LaAlH$_6$ (R$\bar{3}$m), temperature: 600, doping: 21 | scattering in proportion to the density of states in r2SCAN with spin-orbit coupling | Seebeck coefficient with 10²¹ electrons per cm³ at 600 K, with scattering in proportion to the density of states -46 μV/K | Seebeck coefficient with 10²¹ holes per cm³ at 600 K, with scattering in proportion to the density of states 79 μV/K
Ba$_2$AlNbO$_6$ (Fm$\bar{3}$m), temperature: 600, bands: hse06, doping: 21 | Boltzmann transport with scattering in proportion to the density of states (r2SCAN's bands fitted to HSE06's, with spin-orbit coupling) | Seebeck coefficient with 10²¹ electrons per cm³ at 600 K, with scattering in proportion to the density of states -153 μV/K | Seebeck coefficient with 10²¹ holes per cm³ at 600 K, with scattering in proportion to the density of states 197 μV/K
NaCuH$_2$ (I$\bar{4}$2d), temperature: 600, bands: hse06, doping: 21 | Boltzmann transport with scattering in proportion to the density of states (r2SCAN's bands fitted to HSE06's, with spin-orbit coupling) | Seebeck coefficient with 10²¹ electrons per cm³ at 600 K, with scattering in proportion to the density of states -54 μV/K | Seebeck coefficient with 10²¹ holes per cm³ at 600 K, with scattering in proportion to the density of states 28 μV/K